First-principles data

Task: estimate the r²SCAN result for beta-MoGe2 (I4/mmm).
Answer: bulk modulus 177 GPa